Calculated properties

With rev-vdW-DF2//r2SCAN+rVV10, we obtain for the reaction O-H* + GaEt3 → O-GaEt2* + C2H6 (first ligand exchange) on OH-terminated α-cristobalite SiO₂(101), 4.9 single SiOH/nm² (periodic surface cell, 1.63 nm²) (remark: not checked against measurements) an adsorption energy before reaction (negative if bound) of -0.83 eV, a reaction energy (from the separated reactants to the separated products) of -1.43 eV, a reaction energy (from the separated reactants to the separated products, at the best site found) of -1.78 eV, a reaction energy (from the separated reactants to the adsorbed products, before desorption) of -1.73 eV and a desorption energy of the gaseous product of 0.31 eV.
Calculations on a tetragonal P4mm KNbO₃(001) ferroelectric capacitor with Pd(001) electrodes under short-circuit boundary conditions (17 cation planes thick, ending in NbO2, fcc Pd strained to fit the film, abrupt single-domain model) with LDA on r2SCAN+rVV10 geometries (remark: not checked against measurements; sensitive to the k-mesh; carriers spilled into the film in r2SCAN+rVV10, so barriers and fields reflect a pinned band edge, not the interface) yield an out-of-plane electric field in the film (negative if it opposes the polarization) of -1.0 MV/cm.
With r2SCAN+rVV10, we obtain for TiCl₄ precursor or reactant on a fluorinated monoclinic ZrO₂(-111) surface with 18.0 fluorine atoms per nm² (0.75 intact molecules per nm²) (remark: not checked against measurements; partly dissociated, with a bond stretched by over 18%; the surface is metastable, as it has a lower form; a bond of the surface opens) an adsorption energy (negative if bound) of -0.97 eV.
Calculations on HCl/a-InGaZnO₄ (coverage 12.0 nm⁻², clean starting surface) (1.16 nm^2 surface supercell) with HSE06//r2SCAN+rVV10 (remark: a rebuilt layer, which a real surface needn't reach; one patch of a glass that a learned potential made) yield a shift of the vacuum level from the unmodified surface (against the potential deep in the slab) of 0.47 eV.
Calculations on CCCHO* dissociation to CHCC* + O* at the (111) surface of copper with rev-vdW-DF2 yield a C-O distance in the transition state (breaking bond) of 2.08 Å, a magnitude of the transition state's imaginary frequency (rigid slab) of 261 cm-1, a net Bader charge on the adsorbate in the transition state of -1.47 e and a zero-point correction to the forward barrier of -0.07 eV.
With r2SCAN on r2SCAN+rVV10 geometries, we obtain for a Cl atom (in AlCl2H5HfN3; bonded to Al) of the adsorbed product of the step Hf-N-H* + AlCl3 → Hf-N-AlCl2* + HCl (earlier: HfCl4 binds at N-H and loses Cl as HCl, then NH3 replaces the grafted group's Cl with NH2, releasing HCl (three times)) on β-Si₃N₄(0001) (6.0 NH₂/nm², 6.0 NH/nm²) (adsorption density 0.67 nm⁻²) (remark: the product may have lower forms) a Bader charge of Cl (ground state) of -0.84 e, a Bader charge of Cl (with the core hole, counting its charge) of 0.01 e and an adsorbate's gain of Bader electrons with the core hole (which overstates the charge transfer) of 0.13.
With PBEsol ΔSCF on r2SCAN+rVV10 geometries, we obtain for a surface Ir atom (bonded to 9 Ir, and to Cl of the adsorbate; 0.1 Å above the adsorbate-free surface's top heavy atom; one of 3 alike) beside intact adsorbed SiCl4 on Ir(111) (clean surface) (adsorption density 0.98 nm⁻²) (remark: its lab check passed, but had no case like this; at best metastable, as a reacted form is lower) a core-level Ir 4f7/2 binding energy (from the Fermi level, calibrated to one measured line) of 60.62 eV and a core-level Ir 4f7/2 binding-energy shift (relative to the substrate's own line) of -0.19 eV.
Calculations on an O atom (bonded to 3 In; 3.86 Å from the defect) at interstitial H (charge -1; as a hydroxyl; nearest metals Zn at 2.4 Å, Zn at 2.5 Å, In at 2.6 Å, In at 2.8 Å and In at 3.0 Å) in amorphous mixed oxide of indium, gallium and zinc in the atomic proportions 2:1:1 with LAK on r2SCAN geometries (remark: such values missed their lab check; a learned potential made the glass; metals trap two of the electrons, and in HSE06 such forms are almost never as stable as charge +1) yield a quadrupole coupling C_Q of ¹⁷O of 4.30 MHz.